Simulation summary

LDA gives SrTiO3 in its perovskite form ((001) film clamped to the lattice of LaNiO3, space group I4cm, pseudocubic axes a ≤ b, single domain at 0 K and fixed strain) (remark: the same calculation in r2SCAN+rVV10 missed its lab check; seems to include a switch that may be irreversible; the cell is polar, so this may be a frozen ferroelectric's response; r2SCAN+rVV10 missed a lab check of how strain shifts anatase's soft mode; omits the quantum motion that keeps real SrTiO3 non-polar) a through-thickness polarization induced by a 1 MV/cm field (polarity with the stronger response) of 47.27 μC/cm² and an energy density ∫E dP on charging to 1 MV/cm in the softer of the two out-of-plane directions of 2.35 J/cm³. PBEsol on HSE06 geometries gives the Sb(Si)–N(i) pair in diamond cubic elemental silicon (charge +1, spin 1/2, about Cs symmetry, nucleus: Si with 4 Si at 2.33 to 2.36 Å, 3.72 Å from the atom with the most spin, mean of 2 alike) (remark: sensitive to the k-mesh; the isotropic part lacks core polarization) an isotropic HFCC of ²⁹Si of -16.1 MHz and a b(²⁹Si) (A∥ = a + 2b) of -3.33 MHz. HSE06-D3(BJ)//r²SCAN+rVV10 predicts that the etch step (*C)3Si(OH) + H2O(g) → (*C)2Si(OH)2 + *CH (H2O breaking the Si-C back bond) on 4H-SiC(0001) with a monolayer of OH (one on each top-layer Si) (lateral cell size: 0.98 nm²) (remark: not checked against measurements; on the hexagonally stacked one of this polytype's two terraces) has an initial-state adsorption energy E_ad (negative for binding) of -0.44 eV, an energy change on forming the product from the separated reactants of 1.93 eV and a reaction energy from separated reactants to product at the most favorable site found of 1.81 eV. r²SCAN+rVV10 gives a Cl atom (bonded to Al and 2 Ru of the surface; one of 2 alike) of reacted GaCl3 (split into ClGa (on Ru) and 2 × Cl (on Al and Ru)) on clean RuAl(110) slab (surface concentration Γ = 1.00 nm⁻²) (remark: other products may be lower) a Cl(adsorbate)-Al(surface) bond distance of 2.41 angstrom, a minimum adsorbate–substrate bond length d(Cl–Ru) of 2.46 angstrom, a Cl-Ru bond length to surface (max) of 2.49 angstrom and a z coordinate relative to the highest non-hydrogen atom of the slab without adsorbate of 1.9 angstrom. HSE06 on r²SCAN geometries gives an O atom (bonded to 3 Zn at 1.87 to 1.91 Å) in InGaZnO4 (amorphous, quench rate = 270 K/ps) (pristine structure from quench run 5) (remark: such values missed their lab check; a learned potential made the glass) a ¹⁷O quadrupole coupling constant (C_Q) of 5.07 MHz. transition-state theory on rev-vdW-DF2//r²SCAN+rVV10 gives HfCl4 adsorbed on a full inhibitor layer of pyrrole (bound by pyrrole → C4H4N* + ½ H2; 4.7 per nm²), less one molecule per cell, on clean W(110) (1.48 nm² periodic slab model) (remark: not checked against measurements; with estimated vibrations) an Arrhenius E_des for intact molecular desorption at 250 °C of 1.16 eV, a 150 °C rate constant for desorption as the intact molecule, as log10(k/s⁻¹) of 4.5, a 250 °C rate constant for desorption as the intact molecule, as log10(k/s⁻¹) of 7.1 and a 350 °C rate constant for desorption as the intact molecule, as log10(k/s⁻¹) of 8.9. PBE0-D3(BJ)//ωB97X-D3(BJ) gives the gas-phase ion-pair formation e⁻ + AlMe(acac) → AlMe⁺ + acac⁻ + e⁻ (acac: acetylacetonato) (remark: not checked against measurements) a reaction threshold energy from thermochemistry at 0 K of 9.06 eV. ωB97M(2) with measured sublimation enthalpies and rev-vdW-DF2's formation energy of the solid gives the reaction MoO2Br2(g) + 5 SiH3CH3(g) → MoSi2(s) + SiBr2(g) + 2 SiO(g) + 15/2 H2(g) + 5 CH3(g) (remark: the same calculation in ωB97M-V missed its lab check) an enthalpy of reaction at 298 K of 11.34 eV. ωB97M-V//ωB97X-D3(BJ) gives gaseous CH2Br⁻ (anion of: bromomethyl radical) a multiplicity of the most stable spin state of 1. RPBE//r²SCAN+rVV10 gives the reaction HCl(g) → HCl(surface, split or whole) on otherwise bare amorphous Al2O3 slab carrying 7.2 adsorbed HCl per nm² (in-plane supercell area: 1.11 nm2) (remark: not checked against measurements; a rebuilt layer, which a real surface needn't reach; one patch of a glass that a learned potential made) a ΔE_r averaged over coverage from 0 to this value of -0.84 eV and a mean reaction energy between 5.4 nm⁻² and this coverage of -0.44 eV. DD-r²SCAN gives the Ba(Hf) defect in monoclinic hafnium(IV) oxide [#14] (net spin moment: 1 μB for charge -1, 0 μB for charge -2) (remark: one charge is never the lowest (negative U); such barriers missed their lab check, and real ones can be far lower) a classical electron capture barrier at charge -1 from the configuration coordinate diagram of 1.12 eV and an E_b (Marcus), electron capture, q = -1 of 1.57 eV. ωB97M-V//ωB97X-D3(BJ) gives gaseous Ru(OAc) (name: (acetato)ruthenium) a positive-ion energy change on relaxing from the neutral's geometry of -0.58 eV. RPBE on rescaled r²SCAN geometries gives a freestanding 1.09-nm-thick (110)-oriented thin film of iridium [#225] (8 layers of atoms, upper face decorated with ordered fluorine adatoms (9.5 nm⁻²), J ∥ [1-10], T = 300 K) (remark: not checked against measurements; functionals differ widely on its moments) a ballistic-limit G/W of 18.6 G₀/nm, a Sharvin conductance per unit cross section G_Sh/A of 1.31 ×10¹⁵ S/m², an area-normalized ballistic conductance relative to bulk of 0.659 and a relative conductivity σ/σ_bulk (constant-τ approximation, same τ for both) of 0.457. RPBE//r²SCAN+rVV10 predicts that the reaction C2H3O2* → CH3* + CO2 at a full inhibitor layer of acetic acid (bound by AcOH → C2H3O2* + ½ H2; 6.7 per nm²) on clean Cu(111) (1.48 nm² periodic slab model) (remark: r2SCAN+rVV10 missed its lab check on layers' densities and losses) has a ΔE_rxn to the separated products of 0.02 eV. HSE06 at r²SCAN's lattice gives the C(Si)–Ti(Si) pair in beta-trisilicon tetranitride (C1 geometry, q = -2) (remark: the ground state's spin is unsure; the defect has a further local mode, which wasn't calculated; further local modes may be missing) a d_min(C–N) at the defect of 1.410 angstrom. ωB97M-V/C-PCM//B3LYP-D4 predicts that the Si-N bond-breaking reaction in wet etching of silicon nitride by aqueous F⁻ (cluster model Si(NH2)F2-NH2) (extra explicit waters: 3, etchant: 1 M, mechanism: associative, path: alternative to the lowest found) (remark: this method missed its lab check; ωB97M-V's Si-N barriers are far below those from measured etch rates) has a Gibbs free energy barrier at 25 °C (largest rise from the reactants or any preceding minimum) of 50.4 kJ mol⁻¹.